compound	space group	system	method	avg. mh* at the HSE06 level [m₀]
rock-salt CaTe	Fm-3m	-	HSE06 with spin-orbit coupling where it matters, averaged at 300 K, over all directions	0.47
GaAl₂N₃	Cm, #8	carriers: holes	HSE06 with spin-orbit coupling where it matters, averaged at 300 K, over all directions	1.79
Mg₃Cd₂Se₅	I4̄m2, #119	-	HSE06 with spin-orbit coupling where it matters, averaged at 300 K, over all directions	1.24
tetragonal AgInS₂	-	-	HSE06 with spin-orbit coupling where it matters, averaged at 300 K, over all directions	0.86
Cu₂MgSnTe₄	I4̄2m, #121	-	HSE06 with spin-orbit coupling where it matters, averaged at 300 K, over all directions	0.48
Mg₃Hg₂Se₅	I4̄m2, #119	-	HSE06 with spin-orbit coupling where it matters, averaged at 300 K, over all directions	0.98
LaGeS₃	P2₁/c, #14	-	HSE06 with spin-orbit coupling where it matters, averaged at 300 K, over all directions	1.11
MgIn₂Te₄	I4̄, #82	-	HSE06 with spin-orbit coupling where it matters, averaged at 300 K, over all directions	0.64
MgHgZn₂S₄	I4̄2m, #121	-	HSE06 with spin-orbit coupling where it matters, averaged at 300 K, over all directions	0.92
La2S3	Pnma	-	HSE06 with spin-orbit coupling where it matters, averaged at 300 K, over all directions	0.87
CuIn₃P₂Te₂	P4̄m2, #115	-	HSE06 with spin-orbit coupling where it matters, averaged at 300 K, over all directions	0.35
TlTaSe₃	Pnma, #62	-	HSE06 with spin-orbit coupling where it matters, averaged at 300 K, over all directions	1.32
Ag2InGaSeS3	P1	-	HSE06 with spin-orbit coupling where it matters, averaged at 300 K, over all directions	0.83
RhSbSe	P213	-	HSE06 with spin-orbit coupling where it matters, averaged at 300 K, over all directions	0.34
Ag2CdGeTe2Se2	C2	-	HSE06 with spin-orbit coupling where it matters, averaged at 300 K, over all directions	0.51
TlBSe₃	Cc, #9	-	HSE06 with spin-orbit coupling where it matters, averaged at 300 K, over all directions	1.06
BeGa₂S₄	I4̄, #82	-	HSE06 with spin-orbit coupling where it matters, averaged at 300 K, over all directions	0.90
AgCuHgSiSe4	I-4	-	HSE06 with spin-orbit coupling where it matters, averaged at 300 K, over all directions	0.87
Ag₂HgSiTe₃Se	Cm, #8	-	HSE06 with spin-orbit coupling where it matters, averaged at 300 K, over all directions	0.30
In₇AlSb₈	F4̄3m, #216	-	HSE06 with spin-orbit coupling where it matters, averaged at 300 K, over all directions	0.36
Ba₂YAlTe₅	Cmc2₁, #36	-	HSE06 with spin-orbit coupling where it matters, averaged at 300 K, over all directions	0.55
CdBeS₂	Pna2₁, #33	-	HSE06 with spin-orbit coupling where it matters, averaged at 300 K, over all directions	1.02
Ba₂Ge₂Te₅	Pna2₁, #33	-	HSE06 with spin-orbit coupling where it matters, averaged at 300 K, over all directions	1.37
AgIn₂AsTe₂	I4̄m2, #119	-	HSE06 with spin-orbit coupling where it matters, averaged at 300 K, over all directions	0.36